HSE06 on r2SCAN geometries predicts that an In atom (bonded to 6 O at 2.13 to 2.48 Å) in amorphous In-Ga-O with In:Ga = 2:1 (sample 6, generated by quenching, no defect introduced) (remark: such values missed their lab check, which had only other elements; a learned potential made the glass) has a quadrupole coupling C_Q of ¹¹⁵In of 255 MHz.

r2SCAN gives an In atom (bonded to 5 O; 3.09 Å from the defect) at an O vacancy holding one H (charge -1; as H on metal; the missing O was bonded to 2 In and 1 Ga; nearest metals In at 1.6 Å, In at 2.1 Å, Ga at 2.4 Å, Zn at 3.6 Å and In at 3.9 Å) in amorphous 10:1:1 indium-gallium-zinc oxide (remark: such values missed their lab check, which had only other elements; a learned potential made the glass; it may ionize in a larger cell; metals trap two of the electrons, and in HSE06 such forms are almost never as stable as charge +1) a quadrupole coupling C_Q of ¹¹⁵In of -262 MHz and a field-gradient asymmetry η of 0.89.

HSE06 on r2SCAN geometries gives an In atom (bonded to 5 O at 2.10 to 2.37 Å) in amorphous In-Zn-O with In:Zn = 5:1 (sample 6, generated by quenching, no defect introduced) (remark: such values missed their lab check, which had only other elements; a learned potential made the glass) a quadrupole coupling C_Q of ¹¹⁵In of 296 MHz.

r2SCAN predicts that an In atom (bonded to 5 O at 2.08 to 2.20 Å) in amorphous In-Zn-O with In:Zn = 1:1 (sample 6, generated by quenching, no defect introduced) (remark: such values missed their lab check, which had only other elements; a learned potential made the glass; the sign means little, as η is near 1) has a quadrupole coupling C_Q of ¹¹⁵In of 145 MHz and a field-gradient asymmetry η of 0.92.

HSE06 on r2SCAN geometries predicts that an In atom (with a share of the trapped electrons; neighbours O at 2.15, 2.25, 2.31 and 2.31 Å; nearest metal In at 2.77 Å; 2.65 Å from the defect) at interstitial H (charge -1; as a hydroxyl; nearest metals In at 2.5 Å, Zn at 2.5 Å, In at 2.6 Å, In at 2.7 Å and In at 3.0 Å) in amorphous In-Zn oxide (In:Zn = 2:1) (remark: such values missed their lab check, which had only other elements; a learned potential made the glass; it may ionize in a larger cell; metals trap two of the electrons, and in HSE06 such forms are almost never as stable as charge +1; the sign means little, as η is near 1) has a quadrupole coupling C_Q of ¹¹⁵In of 235 MHz and a field-gradient asymmetry η of 0.99.

LAK on r2SCAN geometries gives an In atom (bonded to 6 O; 3.95 Å from the defect) at an O vacancy with one H 2.5 Å away (charge -1; as H on metal; the missing O was bonded to 3 In; the metals nearest to the vacant site are In at 1.7 Å, In at 2.0 Å, In at 2.5 Å, In at 3.3 Å and In at 4.0 Å) in amorphous-phase In2O3 (remark: such values missed their lab check, which had only other elements; a learned potential made the glass; it may ionize in a larger cell; metals trap two of the electrons, and in HSE06 such forms are almost never as stable as charge +1) a quadrupole coupling C_Q of ¹¹⁵In of -179 MHz.

HSE06 on r2SCAN geometries predicts that an In atom (bonded to 6 O; 3.45 Å from the defect) at an O vacancy holding two H (charge 0; as two H on metals; the missing O was bonded to 1 In and 2 Ga; nearest metals Ga at 2.1 Å, In at 2.1 Å, Ga at 2.4 Å, Ga at 3.2 Å and In at 3.7 Å) in amorphous 3:2:1 indium-gallium-zinc oxide (remark: such values missed their lab check, which had only other elements; a learned potential made the glass) has a quadrupole coupling C_Q of ¹¹⁵In of 315 MHz.

r2SCAN gives an In atom (bonded to 4 O; to 5 O without the defect; 3.94 Å from the defect) at interstitial H (charge -1; as H on metal; nearest metals Ga at 1.6 Å, In at 2.2 Å, Zn at 2.6 Å, Zn at 2.7 Å and Ga at 3.6 Å) in amorphous In-Ga-Zn oxide (In:Ga:Zn = 1:1:2) (remark: such values missed their lab check, which had only other elements; a learned potential made the glass; usually not the lowest form at this charge; includes a lasting rearrangement of the glass) a quadrupole coupling C_Q of ¹¹⁵In of -289 MHz and a field-gradient asymmetry η of 0.32.

r2SCAN gives an In atom (neighbours O at 2.13, 2.16, 2.20, 2.25 and 2.28 Å; H at 1.78 Å; nearest metal In at 3.21 Å; 1.78 Å from the defect) at an O vacancy holding two H (charge 0; as two H on metals; the missing O was bonded to 3 In; nearest metals In at 2.1 Å, In at 2.2 Å, In at 2.2 Å, In at 3.0 Å and In at 3.4 Å) in amorphous 4:1:1 indium-gallium-zinc oxide (remark: such values missed their lab check, which had only other elements; a learned potential made the glass) a quadrupole coupling C_Q of ¹¹⁵In of -282 MHz and a field-gradient asymmetry η of 0.47.

r2SCAN predicts that an In atom (bonded to 4 O; to 5 O without the defect; 1.85 Å from the defect) at an O vacancy with one H 2.6 Å away (charge -1; as H on metal; the missing O was bonded to 2 In and 1 Zn; the metals nearest to the vacant site are Zn at 1.7 Å, In at 1.7 Å, In at 1.9 Å, In at 3.2 Å and Zn at 3.7 Å) in amorphous In-Zn-O with In:Zn = 1:2 (remark: such values missed their lab check, which had only other elements; a learned potential made the glass; metals trap two of the electrons, and in HSE06 such forms are almost never as stable as charge +1) has a quadrupole coupling C_Q of ¹¹⁵In of -130 MHz and a field-gradient asymmetry η of 0.48.

HSE06 on r2SCAN geometries gives an In atom (bonded to 7 O; 3.79 Å from the defect) at an O vacancy holding one H (charge +1; as H on metal; the missing O was bonded to 1 Ga and 3 Zn; nearest metals Zn at 2.0 Å, Zn at 2.2 Å, Ga at 2.3 Å, Zn at 2.7 Å and Zn at 3.3 Å) in amorphous In-Ga-Zn oxide (In:Ga:Zn = 2:1:2) (remark: such values missed their lab check, which had only other elements; a learned potential made the glass) a quadrupole coupling C_Q of ¹¹⁵In of -92 MHz.